## MnFePdNi (space group P4mm, no. 99)
GGA-PBE results
density of states within about 0.2 eV of the Fermi energy: 0.668 states/eV per atom
mean magnitude of the group velocity on the Fermi surface: 3.684 10⁵ m/s
spin polarization near E$_F$: -52.14 %
maximum spin magnetic moment on a single atom: 3.475 μ_B

## ScGa$_2$AlO$_6$ (space group Cm, no. 8)
MACE-MPA-0+D3(BJ) (machine-learned potential) results
mean atomic volume: 10.3 Å^3/atom

## AuCu3Sn4 (space group Pmma), +1% biaxial strain in the (001) plane
r²SCAN results
density of states within about 0.4 eV of the Fermi energy: 0.327 states/eV per atom
strain-induced change in total energy: 1.448 meV/atom
mean in-plane stress (negative in compression): 1.322 GPa

## TiHfSi4 (space group F222)
GGA-PBE results
density of states within about 0.2 eV of the Fermi energy: 0.346 states/eV per atom

## RuCo$_3$GeSi$_3$ (space group R3, no. 146), at a pressure of 7.5 GPa
GGA-PBEsol results
mean atomic volume: 11.2 Å^3/atom

## ScGaAs$_2$ (space group R$\bar{3}$m, no. 166)
r2SCAN+rVV10 results
density of states within about 0.2 eV of the Fermi energy: 0.341 states/eV per atom
mean magnitude of the group velocity on the Fermi surface: 5.097 10⁵ m/s

## orthorhombic tridymite (silicon dioxide) (space group C222$_1$, no. 20), uniaxial strain ε = +3% along [010]
GGA-PBE results
directionally averaged hole effective mass (harmonic mean): 4.295 m_0
strain-induced change in total energy: 3.175 meV/atom
axial stress under uniaxial loading (tensile positive): 2.408 GPa

## Zr$_3$CN (space group R3c, no. 161), +3% biaxial strain in (0001), no Poisson relaxation
GGA-PBE results
density of states within about 0.2 eV of the Fermi energy: 0.781 states/eV per atom

## SiMoN$_2$ (space group P3m1, no. 156)
RPBE+SOC results
density of states within about 0.2 eV of the Fermi energy: 0.114 states/eV per atom

## CuFeOTe (space group P3m1, no. 156)
HSE03 results
remark: not the ground state
total magnetic moment per atom: 1.06 μB/atom

## Pb$_2$ZrHfO$_6$ (space group P4/mmm, no. 123)
GGA-PBE results
mean atomic volume: 14.6 Å^3/atom

## CoNi$_2$Sn$_6$ (space group I4/mmm, no. 139), -2.4% biaxial strain in (001), no Poisson relaxation
GGA-PBEsol results
density of states within about 0.2 eV of the Fermi energy: 0.360 states/eV per atom
mean in-plane stress (negative in compression): -6.370 GPa